Simulation summary

PBE+D3(BJ) gives NbSn₂S₄Se₂ in Cm a DOS within ~0.2 eV of EF of 0.233 states/eV per atom.
PBE predicts that Zr₃CN₂(010) surface in Immm (4.6 Å thick layer) has a DOS within ~0.2 eV of EF of 0.480 states/eV per atom.
PBE predicts that a (001) thin film of titanium carbide (approx. thickness 9 Å, Mo instead of the outermost Ti) has a DOS within ~0.2 eV of EF of 0.546 states/eV per atom.
PBE gives the (100) surface of TiPdSi2 in Pmn21 (7.8 Å film) a DOS within ~0.2 eV of EF of 0.564 states/eV per atom.
WC predicts that a (110) thin film of PtFe (approx. thickness 8 Å, Co instead of the outermost Fe) has a DOS within ~0.2 eV of EF of 1.097 states/eV per atom, a spin polarization around the Fermi energy of -52.59 % and a maximum spin magnetic moment on a single atom of 2.980 μB.
PBEsol gives gallium(010) surface in Cmce (11.5 Å thick layer) (remark: doubtful) a DOS within ~0.2 eV of EF of 0.537 states/eV per atom.
PBE+D3 predicts that SnGe in P3m1 has a DOS within ~0.2 eV of EF of 0.144 states/eV per atom.
PBEsol gives a (0001) thin film of antimony (approximately 15 Å thick) a DOS within ~0.2 eV of EF of 0.124 states/eV per atom.
r²SCAN predicts that C54-titanium disilicide(001) surface (10.6 Å thick layer) has a DOS within ~0.2 eV of EF of 0.515 states/eV per atom.
PBE predicts that Si₂GeSn in P3m1 (remark: doubtful) has a DOS within ~0.2 eV of EF of 0.103 states/eV per atom.
LDA predicts that PdTaNbS₆ in Cm has a DOS within ~0.2 eV of EF of 0.157 states/eV per atom.
optB88-vdW predicts that a (100) film of HfSi (about 14 Å thick) has a DOS within ~0.2 eV of EF of 0.607 states/eV per atom.
PBE predicts that a freestanding sheet of SnMoS₂Se₂ in Pm (2 layers thick) has a DOS within ~0.2 eV of EF of 0.338 states/eV per atom.
PBEsol predicts that PbCdTe₂ in R3̄m (remark: doubtful) has a DOS within ~0.2 eV of EF of 0.123 states/eV per atom.
PBE gives the (11-20) surface of NiCoPd in P3m1 (3.9 Å film) a DOS within ~0.2 eV of EF of 1.436 states/eV per atom, a spin polarization around the Fermi energy of -74.48 % and a maximum spin magnetic moment on a single atom of 2.078 μB.
AM05 predicts that alpha-molybdenum disilicide(100) surface in I4/mmm (8.0 Å thick layer) has a DOS within ~0.2 eV of EF of 0.575 states/eV per atom.
PBEsol gives ReFe₃(0001) surface in P6₃/mmc (4.0 Å thick layer) a DOS within ~0.2 eV of EF of 1.302 states/eV per atom, a spin polarization around the Fermi energy of 2.33 % and a maximum spin magnetic moment on a single atom of 0.934 μB.
PBEsol predicts that silicon-II(001) surface (12.4 Å thick layer) (remark: doubtful) has a DOS within ~0.2 eV of EF of 0.419 states/eV per atom.
PBEsol gives molybdenum monocarbide(110) surface in F4̄3m (14.8 Å thick layer) a DOS within ~0.2 eV of EF of 0.603 states/eV per atom.
r²SCAN gives η-AuSn₄(001) surface in Ccce (9.8 Å thick layer) a DOS within ~0.2 eV of EF of 0.428 states/eV per atom.
r²SCAN gives the (110) surface of AuPdZn2 in Fm-3m (6.6 Å film) a DOS within ~0.2 eV of EF of 0.351 states/eV per atom.
r²SCAN gives HfTiSi₂(100) surface in Pmn2₁ (5.5 Å thick layer) a DOS within ~0.2 eV of EF of 0.446 states/eV per atom.
PBEsol predicts that RuCu₂(001) surface in I4/mmm (5.8 Å thick layer) has a DOS within ~0.2 eV of EF of 0.891 states/eV per atom.
PBEsol predicts that Co₃Au(111) surface in Pm3̄m (4.2 Å thick layer) (remark: doubtful) has a DOS within ~0.2 eV of EF of 0.673 states/eV per atom and a spin polarization around the Fermi energy of -42.19 %.